C (Fd-3m), substitutional Zr dopant, q = +1, S = 1/2, approximate Cs symmetry by DD-PBE0 on HSE06 geometries → net spin magnetization summed over all C sites 0.83 electrons, net spin magnetization summed over all Zr sites 0.17 electrons
amorphous In-Ga-Zn oxide (In:Ga:Zn = 3:1:2), In atom (neighbours O at 2.05, 2.06, 2.13, 2.17 and 2.20 Å; nearest metal In at 3.38 Å; 5.12 Å from the defect) at an O vacancy with one H 2.7 Å away (charge 0; as H on metal; the missing O was bonded to 1 In, 1 Ga and 2 Zn; the metals nearest to the vacant site are Ga at 1.7 Å, In at 2.0 Å, Zn at 2.8 Å, Zn at 3.0 Å and Zn at 3.0 Å) by LAK on r2SCAN geometries (remark: not checked against measurements; a learned potential made the glass; it may ionize in a larger cell; the isotropic part lacks core polarization; this form is never the stable one in HSE06) → isotropic hyperfine parameter a for In-115 92.0 MHz, smallest-magnitude principal value of the ¹¹⁵In hyperfine tensor 88.0 MHz, second-strongest principal hyperfine coupling to the indium-115 nucleus 89.0 MHz, principal ¹¹⁵In hyperfine coupling constant of greatest magnitude 98.0 MHz
hydrogen interstitial (H_i) in a-In-Ga-Zn-O with In:Ga:Zn = 1:2:1, 171-atom supercell, sample 5 by r2SCAN + transition-state theory (remark: a learned potential made the glass; the activation energy is too high, to judge by measurements) → trap-limited defect diffusivity at 100 °C as log10(D in cm²/s), E_F at the CBM, trapping in charge state -1 -15.2, trap-limited defect diffusivity at 200 °C as log10(D in cm²/s), E_F at the CBM, trapping in charge state -1 -12.3, trap-limited defect diffusivity at 300 °C as log10(D in cm²/s), E_F at the CBM, trapping in charge state -1 -10.4, trap-limited defect diffusivity at 400 °C as log10(D in cm²/s), E_F at the CBM, trapping in charge state -1 -9.2
(101)-oriented alpha-cristobalite SiO2 with 4.9 Q3 Si-OH surface sites per nm², band of the bend of OH bonded to Mo (the higher in wavenumber of 2 such; one mode per cell) at the reacting site after the step O-MoCl3(OH)* + H2O → O-MoCl2(OH)2* + HCl (earlier: MoCl5 binds at O-H and loses Cl as HCl, then H2O replaces the grafted group's Cl with OH, releasing HCl), 1.6 nm² supercell by r2SCAN+rVV10 (remark: not checked against measurements; the product may have lower forms) → IR intensity per cell with the field normal to the surface 0.0 km/mol
short-circuited Mo(110)/wurtzite Al0.67Sc0.33N(0001)/Mo(110) capacitor, 8 cation planes thick, ordered alloy with zigzag chains of the rarer cation, bcc Mo strained to fit the film, single domain, with 1/3 O added for each outermost cation at its top interface, at the bottom electrode by LDA on r2SCAN+rVV10 geometries (remark: the same calculation in r2SCAN+rVV10 missed its lab check; an interface reacted; includes any change in the interface's bonding) → n-type SBH difference between polarization states (away from minus toward the electrode) -0.38 eV
amorphous HfO2 on an amorphous SiO2 substrate, Hf atom (bonded to 7 O at 2.01 to 2.37 Å; 4.6 Å from the defect's centre; 0.3 Å into the amorphous HfO2 from the interface) at interstitial H (charge +1; 1.3 Å into the amorphous HfO2 from the interface) in a stack by PBEsol ΔSCF on HSE06 geometries (remark: atoms' shifts narrowly missed their lab check; one small model of the interface; includes a wider rearrangement of the stack; the frozen core made Hf's shifts 21% too large in test molecules) → Hf 4f core-electron binding energy shift (ΔCEBE), zeroed at the interior average of the amorphous HfO2 film without the defect 0.93 eV, Hf 4f initial-state shift with respect to the average binding energy in the interior of the amorphous HfO2 without the defect 0.80 eV, screening contribution to the Hf 4f binding-energy shift with respect to the average inside the a-HfO2 without the defect 0.13 eV
orthorhombic Hf0.5Zr0.5O2(100)/amorphous SiO2 stack, Si atom (bonded to 4 O at 1.58 to 1.70 Å; 4.7 Å from the defect's centre; 1.0 Å into the amorphous SiO2 from the interface) at an O vacancy with added 2 H (charge +4; 0.4 Å into the amorphous SiO2 from the interface) in a stack by HSE06 ΔSCF (remark: atoms' shifts narrowly missed their lab check; one small model of the interface; the alloy is an ordered stand-in; the passivant doesn't stay bonded at the defect; the frozen core made Si's shifts 12% too large in test molecules) → ΔE_B(Si 2p) relative to the same atom in the defect-free system 1.15 eV
amorphous In-Ga-Zn oxide (In:Ga:Zn = 5:1:6), Zn atom (bonded to 4 O and 1 H; to 4 O without the defect; 2.17 Å from the defect) at an O vacancy with one H 2.4 Å away (charge -1; as H on metal; the missing O was bonded to 1 In and 2 Zn; the metals nearest to the vacant site are Zn at 1.5 Å, Zn at 1.6 Å, In at 2.4 Å, Zn at 2.8 Å and Zn at 2.9 Å) by r2SCAN meta-GGA (remark: such values missed their lab check; a learned potential made the glass; it may ionize in a larger cell; metals trap two of the electrons, and in HSE06 such forms are almost never as stable as charge +1) → ⁶⁷Zn quadrupolar coupling constant C_Q 20.1 MHz, asymmetry parameter η of the electric field gradient tensor 0.47
surface reaction CH3CHCH_ads → CH3CCH_ads + H_ads on RuAl(110), Al/Ru termination by harmonic transition-state theory on r2SCAN+rVV10//rev-vdW-DF2 (remark: the same calculation in rev-vdW-DF2 missed its lab check on barriers; the saddle is mainly another motion than the bond's breaking; the slab's lower magnetic state isn't used) → base-10 logarithm of the forward reaction rate constant in s⁻¹ at 200 °C 9.3, base-10 logarithm of the forward reaction rate constant in s⁻¹ at 300 °C 9.9, base-10 logarithm of the forward reaction rate constant in s⁻¹ at 400 °C 10.2, log10 of the reverse reaction rate per site in s⁻¹ at unit coverages and 300 °C 0.8
wurtzite ZnO (P63mc), Zn-site Re, charge +3, spin 1, about C3v symmetry, nucleus: O with 1 Re at 1.86 Å and 3 Zn at 2.12 to 2.23 Å, 1.86 Å from the atom with the most spin, mean of 3 alike by DD-PBE0 on HSE06 geometries → isotropic ¹⁷O HFCC -2.67 MHz, ¹⁷O anisotropic HFCC A_aniso (A∥ = A_iso + 2A_aniso) -8.06 MHz, e²qQ/h for ¹⁷O 4.06 MHz, Voronoi spin population of the atom 0.090 electrons
gas-phase insertion pathway from VOCl3 + SiF2 to VO(SiClF2)Cl2 by CCSD(T)//ωB97X-D3(BJ) (remark: the same calculation in ωB97M-V missed its lab check on activation energies; its basis overbinds saddles with such heavy atoms, so the barrier is probably too low) → enthalpy barrier at 298 K with respect to the free reactants on the singlet potential energy surface 13.1 kJ/mol
bixbyite In2O3 (Ia-3), defect pair of In-site Sn and In-site Zn, charge 0, on the In site with 6 O at 2.13 to 2.23 Å and the In site with 6 O at 2.18 Å, atom: Sn with 6 O at 2.05 to 2.11 Å, part of the defect by r2SCAN meta-GGA → Sn Bader charge q (ground state) 2.50 e
Ir adatom on Au(111) by transition-state theory on PBEsol with r2SCAN+rVV10's prefactor (remark: the same calculation in r2SCAN+rVV10 missed its lab check on barriers; functionals disagree on its spin; only a scale, as the barrier is under 3 kT) → hopping rate per path in the easiest direction at 400 °C 1.4e+11 s⁻¹
gaseous RuCp2, name: bis(cyclopentadienyl)ruthenium by binary-encounter-Bethe (BEB) theory on G0W0 levels//ωB97X-D3(BJ) (remark: not checked against measurements) → electron-impact TICS at 8 eV 0.285 Å², electron-impact TICS at 10 eV 1.86 Å², electron-impact TICS at 12 eV 3.99 Å², electron-impact TICS at 15 eV 7.86 Å², electron-impact TICS at 20 eV 14.5 Å², electron-impact TICS at 30 eV 23.9 Å²
amorphous Ga-Zn-O with Ga:Zn = 1:2, O atom (bonded to 4 Zn; 3.07 Å from the defect) at interstitial H (charge +1; as a hydroxyl; nearest metals Ga at 2.4 Å, Zn at 2.5 Å, Zn at 2.5 Å, Zn at 2.7 Å and Zn at 2.7 Å) by r2SCAN meta-GGA (remark: such values missed their lab check; a learned potential made the glass; includes a lasting rearrangement of the glass) → ¹⁷O quadrupolar coupling constant C_Q 2.27 MHz, asymmetry parameter η of the electric field gradient tensor 0.71
reaction Al(hfac)(CH3)* → Al(hfac)* + CH3* on Al/Cu-terminated η2-CuAl(001) (axes b < c < a), hfac: hexafluoroacetylacetonate by optB88-vdW//rev-vdW-DF2 (remark: the same calculation in rev-vdW-DF2 missed its lab check) → activation energy from the adsorbed reactant 1.28 eV
Si0.5Ge0.5(100)-(2×1), with one H on each dimer atom, etch step (*Ge)(*Si)(*SiH)GeH + H2O(g) → (*Ge)(*SiH)GeH(OH) + *SiH (H2O breaking the Ge-Si back bond), at the Ge that starts bonded to H at 1.54, Si at 2.40, Si at 2.46 and Ge at 2.44 Å, whose 2.40 Å bond breaks, 1.22 nm² cell by r2SCAN+rVV10 (remark: not checked against measurements; one random arrangement of the alloy) → E_ads of the reactant (negative if bound) -0.25 eV, energy change on forming the product from the separated reactants 0.61 eV
F⁻ attack cleaving the Si-O bond of SiH(CH3)2-OSiH3, a cluster model of a silylated oxide or low-k film, in water, 3 additional explicit H₂O, etchant at 1 mol L⁻¹, associative reaction path by r2SCAN-D4/SMD//B3LYP-D4 (remark: this method missed its lab check) → ΔG_RC relative to isolated reactants (T = 25 °C) 36.5 kJ/mol, Gibbs free energy of the first transition state (Si-F bond formation) relative to the separated reactants at 25 °C 59.1 kJ/mol, Gibbs free energy of the intermediate (adduct) relative to the separated reactants at 25 °C 56.3 kJ/mol, free energy of the second transition state (Si–O bond breaking) relative to the isolated reactants at 25 °C 64.2 kJ/mol, relative Gibbs energy of the post-reaction complex (25 °C, separated reactants as zero) 51.2 kJ/mol
amorphous InGaZnO_x (In/Ga/Zn molar ratio 3/1/1), O atom (bonded to 2 Ga and 1 Zn at 1.84 to 1.96 Å), non-defective cell, melt-quench realization 6 by LAK on r2SCAN geometries (remark: such values missed their lab check; a learned potential made the glass) → ¹⁷O quadrupolar coupling constant C_Q 5.64 MHz
HfO2 (Pca21), La on Hf's site next to La on Hf's site, charge -1, spin 1/2, about C1 symmetry, nucleus: Hf with 7 O at 2.10 to 2.15 Å, 2.13 Å from the atom with the most spin by r2SCAN on HSE06 geometries (remark: this charge is never the stable one; the defect's images may have set the spin's place; the electron may be partly the host's own; the isotropic part lacks core polarization) → A_iso(¹⁷⁷Hf) -15.7 MHz, axial part (A∥ − A_iso)/2 of the ¹⁷⁷Hf hyperfine tensor -0.46 MHz
Si-I, substitutional Bi dopant, charge 0, spin 1/2, about Td symmetry, nucleus: Si with 3 Si at 2.33 Å and 1 Bi at 2.63 Å, with the most spin, mean of 4 alike by HSE06 hybrid DFT (remark: the cell is far too small for this state) → Voronoi spin population of the atom 0.052 electrons, net s-electron spin within the atom's projector augmented-wave sphere 0.001 electrons, p-orbital spin population in the atom's PAW sphere 0.016 electrons, integrated d spin density inside the atomic PAW sphere 0.001 electrons
reaction SiH4* + Br* → SiH3* + HBr* on Si-terminated NbSi2(10-12) precovered with 6.5 Br per nm², 1.53 nm² surface supercell by harmonic transition-state theory on rev-vdW-DF2 (remark: this method missed its lab check on clean surfaces' barriers; the surface itself rearranges; the barrier may be too high, as the path starts above the reactants' lowest state; the layer rearranges into a higher form than its reference, and a lower one may exist) → base-10 logarithm of the per-site forward rate constant in s⁻¹ at 200 °C and unit coverages -9.5, base-10 logarithm of the per-site forward rate constant in s⁻¹ at 300 °C and unit coverages -5.9, base-10 logarithm of the per-site forward rate constant in s⁻¹ at 400 °C and unit coverages -3.3, log10 of the reverse reaction rate per site in s⁻¹ at unit coverages and 300 °C -1.3
transition state of the gas-phase silylation Ta((CH3)3CN)(N(CH3)2)3 + SiH2Cl2 → Ta((CH3)3CN)(N(CH3)2)2(SiHCl2) + HN(CH3)2, S = 0 pathway by ωB97X-D3(BJ) → magnitude of the imaginary vibrational frequency 685 cm-1, total Hirshfeld charge of the reactant 1 fragment 0.38 e
formation of solid MoSi2 from MoCl4(g) and 3 SiH3CH3(g) with release of SiCl4(g), 3 H2(g) and 3 CH4(g) by rev-vdW-DF2 (remark: this method missed its lab check, putting depositions too far uphill) → reaction energy without zero-point or thermal corrections -5.23 eV, free energy of reaction, ΔG_r, at 200 °C and a partial pressure of 1 bar for each gas -6.23 eV, free energy of reaction, ΔG_r, at 300 °C and a partial pressure of 1 bar for each gas -6.45 eV, free energy of reaction, ΔG_r, at 400 °C and a partial pressure of 1 bar for each gas -6.67 eV
Ru(10-10) with 9.8×10¹⁴ cm⁻² F adsorbed on the terrace, etch step *RuO2 + *F → RuO2F(g) (the Ru is an adatom, and takes F from the terrace), surface unit cell of 0.92 nm² by r2SCAN+rVV10 (remark: not checked against measurements; r2SCAN+rVV10's magnetism here may be an artefact; the open-shell product is less sure) → reaction energy with the separated products as the final state 4.67 eV, desorption energy of the product molecule 4.64 eV, product desorption energy, starting from its lowest-energy adsorption mode found 4.95 eV
hydroxylated (-111) face of monoclinic-phase ZrO2 bearing 4.5 bridging OH groups per square nanometer, surface O atom (bonded to 3 Zr, and to Zr of the adsorbate; 0.8 Å below the adsorbate-free surface's top heavy atom) beside intact adsorbed Zr(NMe2)4, coverage 0.75 × 10¹⁴ cm⁻² by PBEsol ΔSCF on r2SCAN+rVV10 geometries (remark: its lab check passed, but had no case like this; a bond of the surface opens) → O 1s binding energy (referenced to the vacuum level of the adsorbate-free surface, calibrated to one measured line) 534.76 eV, O 1s relative binding energy (substrate line set to zero) -0.07 eV
amorphous In-Zn-O with In:Zn = 2:1, O atom (bonded to 3 In and 1 Zn; 2.68 Å from the defect) at an O vacancy holding one H (charge -1; as H on metal; the missing O was bonded to 3 In; nearest metals In at 1.9 Å, In at 2.0 Å, In at 2.7 Å, Zn at 3.0 Å and Zn at 3.1 Å) by r2SCAN meta-GGA (remark: such values missed their lab check; a learned potential made the glass; it may ionize in a larger cell; metals trap two of the electrons, and in HSE06 such forms are almost never as stable as charge +1) → ¹⁷O quadrupolar coupling constant C_Q 1.64 MHz, asymmetry parameter η of the electric field gradient tensor 0.73
monoclinic (P21/c) Hf0.5Zr0.5O2 with N on 3.12% of the anion sites and F on 3.12% of the anion sites, stress-free, Hf16Zr16O60N2F2 SQS supercell, one configuration by r2SCAN+rVV10 (remark: not checked against measurements) → arithmetic mean of the Voigt and Reuss bulk moduli 199 GPa, isotropic aggregate shear modulus, (G_V + G_R)/2 97 GPa
amorphous In-Zn oxide (In:Zn = 1:2), Zn atom (bonded to 4 O at 1.94 to 2.01 Å), defect-free, quenched sample 6 by r2SCAN with semicore states (remark: such values missed their lab check; a learned potential made the glass; the sign means little, as η is near 1) → ⁶⁷Zn quadrupolar coupling constant C_Q -10.3 MHz
an O vacancy near the interface of HfO2 on GaN(0001), 3.5 Å into the amorphous HfO2 from interface 2, the N face, (000-1), of GaN against HfO2, at a site bonded to 4 Hf by HSE06 hybrid DFT (remark: one site in one model) → total spin magnetic moment (q = 0) 0.00 μB, closest Hf–Hf distance across the vacancy at charge 0 3.03 Å
Al3Ni2 (P-3m1), I trapped at a vacancy of Ni, I coordinated by 4 Ni and 5 Al, one Al displaced from its lattice site onto the Ni sublattice by PBEsol on rescaled r2SCAN geometries (remark: not checked against measurements; the lowest interstitial has a host atom off its site, which may take a high barrier to reach; in the undisturbed crystal it would dissolve less, bind to vacancies much more strongly and perhaps move faster) → interstitial I–vacancy binding energy without zero-point correction (positive = attractive) 1.20 eV, trapping energy of interstitial iodine at the vacancy (positive if trapping is favourable, including r2SCAN zero-point energy) 1.21 eV
amorphous Ga-Zn-O with Ga:Zn = 5:1, O atom (neighbours Ga at 1.82 Å (which has 4 O), Ga at 1.85 Å (4 O), Zn at 2.05 Å (5 O)), defect-free, melt-quenched sample 2, broadened by 1 eV, energy scale aligned to the experimental peak of ZnO by r2SCAN with a full core hole (remark: not checked against measurements; a learned potential made the glass) → O K-edge σ_abs at peak 1 of 2 1.36 Mb, O K-edge XANES peak height (absolute cross section, 2nd of 2 peaks) 0.42 Mb